Compound, Space group, System, Theory, Remark, Result
InGaZnO4 (amorphous), -, "Zn atom (bonded to 4 O; 3.98 Å from the defect) at interstitial H (charge +1; as a hydroxyl; nearest metals Zn at 2.3 Å, Zn at 2.6 Å, Zn at 2.6 Å, Zn at 2.7 Å and Ga at 2.8 Å)", HSE06 on r2SCAN geometries, such values missed their lab check; a learned potential made the glass, ⁶⁷Zn quadrupole coupling C_Q (eQV_zz/h) 15.9 MHz
RbAu4In6, P-6m2, cell and coordinates from the r²SCAN meta-GGA, GGA-PBEsol, -, ⟨vF⟩ 9.04 ×10⁵ m/s